- PbZrO3 [Imma]: r²SCAN electrons per atom (filled shells, O 2p) 4.9, band centre from the valence band top (filled shells, O 2p) -2.35 eV
- PuPaNa2Se4 [P2/m]: r2SCAN+rVV10 electrons per atom (filled shells, Se 4p) 4.6, band centre from the Fermi level (filled shells, Se 4p) -3.65 eV
- BiCdBaK2Sb [Pmc21]: r2SCAN+rVV10 electrons per atom (filled shells, Sb 5p) 4.8, band centre from the valence band top (filled shells, Sb 5p) -1.24 eV
- AuPd2Sr8 [C2/m]: r²SCAN electrons per atom (filled shells, Pd 4d) 9.8, band centre from the Fermi level (filled shells, Pd 4d) -2.84 eV, electrons per atom (filled shells, Au 5d) 9.9, band centre from the Fermi level (filled shells, Au 5d) -5.06 eV
- VFeZn2 [I4/mmm]: r²SCAN electrons per atom (filled shells, V 3d) 4.2, band centre from the Fermi level (filled shells, V 3d) -1.88 eV, electrons per atom (filled shells, Fe 3d) 6.8, band centre from the Fermi level (filled shells, Fe 3d) -2.87 eV, electrons per atom (filled shells, Zn 3d) 10, band centre from the Fermi level (filled shells, Zn 3d) -7.64 eV
- Zn2Ag2Mg7 [Imm2]: r²SCAN electrons per atom (filled shells, Ag 4d) 9.9, band centre from the Fermi level (filled shells, Ag 4d) -5.46 eV, electrons per atom (filled shells, Zn 3d) 10, band centre from the Fermi level (filled shells, Zn 3d) -7.55 eV
- HfCoRhIn [F-43m]: r²SCAN electrons per atom (filled shells, In 5s) 1.1, band centre from the Fermi level (filled shells, In 5s) -6.82 eV, electrons per atom (filled shells, In 5p) 2.5, band centre from the Fermi level (filled shells, In 5p) -3.32 eV
- La3Y2NpN6 [C2/m]: r²SCAN electrons per atom (filled shells, La 5d) 1.5, band centre from the Fermi level (filled shells, La 5d) -2.75 eV, electrons per atom (filled shells, La 4f) 0.2, band centre from the Fermi level (filled shells, La 4f) -2.48 eV, electrons per atom (filled shells, Y 4d) 1.4, band centre from the Fermi level (filled shells, Y 4d) -2.76 eV
- Ra2LiAtO6 [Fm-3m]: r²SCAN electrons per atom (filled shells, At 6p) 1.5, band centre from the valence band top (filled shells, At 6p) -4.95 eV, electrons per atom (filled shells, O 2p) 5.1, band centre from the valence band top (filled shells, O 2p) -1.51 eV
- FeRb4Se4 [P42/nmc]: r2SCAN+rVV10 electrons per atom (filled shells, Rb 4p) 6.0, band centre from the Fermi level (filled shells, Rb 4p) -10.82 eV, electrons per atom (filled shells, Fe 3d) 6.3, band centre from the Fermi level (filled shells, Fe 3d) -3.68 eV, electrons per atom (filled shells, Se 4p) 5.0, band centre from the Fermi level (filled shells, Se 4p) -1.50 eV
- Rb3CO3F [R-3c]: r²SCAN electrons per atom (filled shells, F 2p) 5.9, band centre from the valence band top (filled shells, F 2p) -2.86 eV
- Sn2AcTlCl8 [P-1]: r2SCAN+rVV10 electrons per atom (filled shells, Sn 5s) 1.8, band centre from the valence band top (filled shells, Sn 5s) -4.33 eV, electrons per atom (filled shells, Sn 5p) 1.5, electrons per atom (filled shells, Cl 3p) 5.4, band centre from the valence band top (filled shells, Cl 3p) -2.22 eV
- Ni6Y5 [Cmmm]: r²SCAN electrons per atom (filled shells, Y 4d) 2.1, band centre from the Fermi level (filled shells, Y 4d) -2.14 eV, electrons per atom (filled shells, Ni 3d) 8.9, band centre from the Fermi level (filled shells, Ni 3d) -1.95 eV
- CoY2Ge6 [Amm2]: r²SCAN electrons per atom (filled shells, Y 4d) 2.2, band centre from the Fermi level (filled shells, Y 4d) -2.63 eV, electrons per atom (filled shells, Co 3d) 8.0, band centre from the Fermi level (filled shells, Co 3d) -1.55 eV, electrons per atom (filled shells, Ge 4s) 1.4, band centre from the Fermi level (filled shells, Ge 4s) -8.54 eV
- Au3MgBa2As4 [P-4m2]: r²SCAN electrons per atom (filled shells, Ba 5p) 6.0, band centre from the Fermi level (filled shells, Ba 5p) -13.90 eV, electrons per atom (filled shells, Au 5d) 9.7, band centre from the Fermi level (filled shells, Au 5d) -4.87 eV, electrons per atom (filled shells, As 4s) 1.8, band centre from the Fermi level (filled shells, As 4s) -11.04 eV
- CmBO3 [Pnma]: r²SCAN electrons per atom (filled shells, O 2p) 4.8, band centre from the valence band top (filled shells, O 2p) -3.64 eV
- Pu2SrSe4 [Cmcm]: r2SCAN+rVV10 electrons per atom (filled shells, Pu 6d) 2.0, electrons per atom (filled shells, Pu 5f) 5.3, band centre from the valence band top (filled shells, Pu 5f) -0.61 eV, electrons per atom (filled shells, Se 4p) 4.7, band centre from the valence band top (filled shells, Se 4p) -2.42 eV
- TcCl2F2 [Immm]: r2SCAN+rVV10 electrons per atom (filled shells, Tc 4d) 5.0, band centre from the valence band top (filled shells, Tc 4d) -3.64 eV, electrons per atom (filled shells, Cl 3p) 5.1, band centre from the valence band top (filled shells, Cl 3p) -3.63 eV, electrons per atom (filled shells, F 2p) 5.5, band centre from the valence band top (filled shells, F 2p) -3.70 eV
- AuPtSe4 [C2/m]: r2SCAN+rVV10 electrons per atom (filled shells, Pt 5d) 8.5, band centre from the Fermi level (filled shells, Pt 5d) -4.36 eV, electrons per atom (filled shells, Au 5d) 9.3, band centre from the Fermi level (filled shells, Au 5d) -4.98 eV, electrons per atom (filled shells, Se 4p) 4.3, band centre from the Fermi level (filled shells, Se 4p) -3.95 eV
- KAuTe [P63/mmc]: r2SCAN+rVV10 electrons per atom (filled shells, K 3p) 6.0, band centre from the Fermi level (filled shells, K 3p) -14.66 eV, electrons per atom (filled shells, Au 5d) 9.8, band centre from the Fermi level (filled shells, Au 5d) -4.41 eV, electrons per atom (filled shells, Te 5s) 1.8, band centre from the Fermi level (filled shells, Te 5s) -11.87 eV
- OsTl3Cs2O6 [C2/m]: r²SCAN electrons per atom (filled shells, Os 5d) 4.9, band centre from the Fermi level (filled shells, Os 5d) -5.83 eV, electrons per atom (filled shells, O 2p) 4.9, band centre from the Fermi level (filled shells, O 2p) -3.62 eV
- Ga2Cu2IrNiTi2 [P-4m2]: r²SCAN electrons per atom (filled shells, Ti 3d) 2.9, band centre from the Fermi level (filled shells, Ti 3d) -2.32 eV, electrons per atom (filled shells, Ni 3d) 8.8, band centre from the Fermi level (filled shells, Ni 3d) -2.15 eV, electrons per atom (filled shells, Ir 5d) 8.0, band centre from the Fermi level (filled shells, Ir 5d) -3.30 eV
- Tl3Pr2TbS6 [C2/m]: r2SCAN+rVV10 electrons per atom (filled shells, Tl 6s) 1.9, band centre from the valence band top (filled shells, Tl 6s) -4.49 eV, electrons per atom (filled shells, Tl 6p) 0.9, electrons per atom (filled shells, Pr 5d) 1.8, electrons per atom (filled shells, Tb 5d) 1.8, electrons per atom (filled shells, S 3p) 4.7
- Fe5MnW2B2 [P4/mbm]: r²SCAN electrons per atom (filled shells, W 5d) 4.9, band centre from the Fermi level (filled shells, W 5d) -3.39 eV, electrons per atom (filled shells, Mn 3d) 5.8, band centre from the Fermi level (filled shells, Mn 3d) -2.20 eV, electrons per atom (filled shells, Fe 3d) 6.8, band centre from the Fermi level (filled shells, Fe 3d) -2.46 eV
- AgPd4Ca2Sb3 [P-4m2]: r²SCAN electrons per atom (filled shells, Sb 5p) 3.8, band centre from the Fermi level (filled shells, Sb 5p) -3.33 eV
- GaRuCoTa [F-43m]: r²SCAN electrons per atom (filled shells, Ga 4s) 1.1, band centre from the Fermi level (filled shells, Ga 4s) -7.96 eV, electrons per atom (filled shells, Ga 4p) 2.5, band centre from the Fermi level (filled shells, Ga 4p) -4.04 eV
- Au3AgPd2 [Fddd]: r²SCAN electrons per atom (filled shells, Pd 4d) 9.5, band centre from the Fermi level (filled shells, Pd 4d) -2.12 eV, electrons per atom (filled shells, Ag 4d) 9.9, band centre from the Fermi level (filled shells, Ag 4d) -4.42 eV, electrons per atom (filled shells, Au 5d) 9.8, band centre from the Fermi level (filled shells, Au 5d) -4.12 eV
- Sc5Ru4Zn [P4/mmm]: r²SCAN electrons per atom (filled shells, Sc 3d) 1.9, band centre from the Fermi level (filled shells, Sc 3d) -1.82 eV, electrons per atom (filled shells, Ru 4d) 7.6, band centre from the Fermi level (filled shells, Ru 4d) -1.77 eV, electrons per atom (filled shells, Zn 3d) 9.9, band centre from the Fermi level (filled shells, Zn 3d) -7.25 eV
- LaAsSe [I4/mmm]: r2SCAN+rVV10 electrons per atom (filled shells, La 5d) 1.9, electrons per atom (filled shells, La 4f) 0.2, band centre from the Fermi level (filled shells, La 4f) -1.42 eV, electrons per atom (filled shells, As 4s) 1.7, band centre from the Fermi level (filled shells, As 4s) -10.07 eV, electrons per atom (filled shells, As 4p) 3.4
- C5H8BrIN2OS [P-1]: r2SCAN+rVV10 electrons per atom (filled shells, N 2p) 3.5, band centre from the valence band top (filled shells, N 2p) -6.21 eV, electrons per atom (filled shells, S 3p) 4.0, band centre from the valence band top (filled shells, S 3p) -2.68 eV, electrons per atom (filled shells, I 5p) 4.8, band centre from the valence band top (filled shells, I 5p) -1.53 eV
- Ca2Pd2Cu4P5 [I4/mmm]: r²SCAN electrons per atom (filled shells, Pd 4d) 9.3, band centre from the Fermi level (filled shells, Pd 4d) -3.77 eV, electrons per atom (filled shells, Cu 3d) 9.7, band centre from the Fermi level (filled shells, Cu 3d) -3.45 eV, electrons per atom (filled shells, P 3p) 4.1, band centre from the Fermi level (filled shells, P 3p) -4.60 eV
- KSnO(PO4) [Pna21]: r²SCAN electrons per atom (filled shells, P 3p) 1.1, band centre from the valence band top (filled shells, P 3p) -5.19 eV, electrons per atom (filled shells, O 2p) 5.1, band centre from the valence band top (filled shells, O 2p) -2.57 eV